Task: estimate the DFT (PBEsol) result for AsB5PSb3 (R3m) (-0.75% biaxial strain in the (10-10) plane) (remark: without LO-TO splitting).
Answer: highest phonon wavenumber at q = 0 (without LO–TO splitting) 766 cm⁻¹

Q: What does HSE06 hybrid DFT give for BaN8OSi6 (Imm2) (at 9 GPa)?
A: The calculated smallest valence-to-conduction band gap at the same k-point is 5.740 eV.

Task: estimate the r2SCAN+D3(BJ) result for CsO8RbSrTe2 (R3m).
Answer: V/N 18.5 A^3/atom

Q: What does r2SCAN meta-GGA give for Cl2HfI4Rb2 (C2/m) (-1% uniaxial strain along [100])?
A: The V/N is 38.4 A^3/atom.

Task: estimate the DFT-LDA result for GePb9 (R3m) (remark: doubtful: it includes the strain energy of another functional's geometry).
Answer: formation energy per atom 0.32 eV atom⁻¹

Task: estimate the HSE06 hybrid DFT result for AlAs4BGaIn (Pm) (at 6 GPa).
Answer: min. optical phonon freq. at Γ (imag. as negative) 54.44 cm⁻¹

Q: What does PET-OMat-S (machine-learned potential) give for CaPt3Sc2 (P4/mmm)?
A: The B0 is 97 GPa.

Q: What does r2SCAN meta-GGA give for InN3ScY (Imm2) (-1.5% biaxial strain in the (001) plane)?
A: The a-axis lattice constant is 3.277 Å, the cell length b is 4.657 Å, the length of lattice vector c is 9.981 Å, the density is 6.338 g/cm3, the mean nearest-neighbour distance is 2.288 Å and the smallest first-neighbour distance of yttrium is 2.332 Å.

Q: What does HSE06 hybrid DFT give for AsISr2 (R-3m) (-1.5% uniaxial strain along [1-100])?
A: The a-axis lattice constant is 4.570 Å, the length of lattice vector c is 23.70 Å, the density is 4.343 g/cm3, the mean nearest-neighbour distance is 3.186 Å, the smallest first-neighbour distance of iodine is 3.554 Å and the maximum first-shell bond length around iodine is 3.576 Å.

Task: estimate the DFT-LDA result for Ba2CaB2Te2Se4 (P-1).
Answer: calculated smallest valence-to-conduction band gap at the same k-point 1.526 eV

Q: What does DFT (PBEsol) give for B2PAs (P-4m2) (at 12 GPa) (remark: without LO-TO splitting)?
A: The highest phonon wavenumber at q = 0 (without LO–TO splitting) is 812 cm⁻¹.

Task: estimate the r2SCAN meta-GGA result for YGa6AlN8 (P-42m).
Answer: formation energy per atom -0.82 eV atom⁻¹

Q: What does HSE06+BSE give for ordered Cd0.2Mg0.8O (I-4m2)?
A: The lowest direct exciton binding energy is 0.793 eV and the lowest bright exciton energy is 2.551 eV.

Q: What does r2SCAN+D3(BJ) give for Cl2Se2Th (C2/m)?
A: The a-axis lattice constant is 6.944 Å, the cell length b is 13.35 Å, the length of lattice vector c is 6.835 Å, the density is 5.170 g/cm3, the mean nearest-neighbour distance is 2.614 Å and the conventional unit cell angle β is 110.9 deg.

Task: estimate the r2SCAN+rVV10 result for r-BN (R3m) (-1% uniaxial strain along [11-20]).
Answer: E_strain 2.574 meV per atom and axial stress under uniaxial loading (tensile positive) -9.112 GPa

Task: estimate the HSE06 hybrid DFT result for BaPt2Zn2 (I4/mmm).
Answer: N(E) within ~0.2 eV of EF 0.267 states/eV per atom, G_VRH 27.21 GPa, polycrystalline Young's modulus (Hill) 73.65 GPa, C11 113.5 GPa, C12 54.99 GPa and C13 76.05 GPa

Q: What does DFT-LDA give for MgBiS2I (C2/m)?
A: The orientationally averaged effective hole mass (harmonic average) is 0.629 m_0.

Q: What does r2SCAN+D3(BJ)-ATM give for Ca2CsO5Ta (Immm)?
A: The formation energy per atom is -3.05 eV atom⁻¹.

Q: What does HSE06 hybrid DFT give for CuNb4Sn (I422)?
A: The B0 is 178 GPa.

Task: estimate the r2SCAN meta-GGA result for cubic perovskite AlO3Y.
Answer: density 5.453 g/cm3, mean nearest-neighbour distance 1.993 Å, a-axis lattice constant 3.682 Å and average distance from the Y site to its 12 nearest neighbors 2.603 Å
Measurements on AlO3Y (orthorhombic perovskite, Pnma) find a density of 5.35 g/cm³.

Task: estimate the PBEsol on HSE06 bands + spin-orbit coupling result for CsLiNaSb (R3m).
Answer: orientation-averaged electron mobility at 300 K 244.3 cm²/Vs, 300 K electron mobility parallel to the basal plane 250.3 cm²/Vs, electron mobility parallel to c at 300 K 232.3 cm²/Vs, orientation-averaged mobility of holes at 300 K 30.61 cm²/Vs, hole mobility perpendicular to the c axis at 300 K 44.44 cm²/Vs and out-of-plane (c-axis) hole mobility at 300 K 2.937 cm²/Vs

Task: estimate the r2SCAN meta-GGA result for Rb3Li2I5 (Immm) (remark: doubtful: the cell's symmetry or starting geometry may have kept it from a lower structure).
Answer: density 3.868 g/cm3, a-axis lattice constant 4.558 Å, cell length b 6.248 Å and length of lattice vector c 27.28 Å

Task: estimate the DFT (PBEsol) result for TaCrIr10 (C2/m).
Answer: N(E) within ~0.4 eV of EF 0.772 states/eV per atom, DOS spin polarization near EF 9.63 %, G_VRH 226.2 GPa, polycrystalline Young's modulus (Hill) 560.9 GPa, maximum local spin moment 1.059 μB and Poisson's ratio (Voigt–Reuss–Hill average) 0.240

Task: estimate the r2SCAN meta-GGA result for Cd4Cu4S7Se (P3m1) (remark: without LO-TO splitting).
Answer: highest phonon wavenumber at q = 0 (without LO–TO splitting) 312 cm⁻¹

Q: What does r2SCAN meta-GGA give for CdMg2N2 (C2/m) (on the lattice of Mg2ZnN2)?
A: The mean nearest-neighbour distance is 2.011 Å and the average distance from the Cd site to its 3 nearest neighbors is 2.210 Å.

Task: estimate the r2SCAN meta-GGA result for antiperovskite Mg3NSb.
Answer: V/N 16.3 A^3/atom

Q: What does HSE06 hybrid DFT give for MoRhRuSi (I4/mmm)?
A: The V/N is 13.2 A^3/atom.

Q: What does r2SCAN+D3(BJ) give for InP (Cmc2_1)?
A: The calculated bandgap energy is 1.18 eV.
As measured, InP (phase not stated) has a band gap of 1.35 eV (direct, unstrained).

Task: estimate the MACE-MPA-0 (machine-learned potential) result for Cs3SeO4H (P-43m).
Answer: V/N 26.0 A^3/atom

Q: What does DFT (PBEsol) give for IrRhCuGa (F-43m)?
A: The V/N is 13.1 A^3/atom.

Q: What does r2SCAN meta-GGA give for CuNiScY (F-43m)?
A: The formation energy per atom is -0.30 eV atom⁻¹.

Q: What does PET-OMAD-S (machine-learned potential) give for CdMg2S5Zn2 (I-4m2)?
A: The V/N is 21.6 A^3/atom.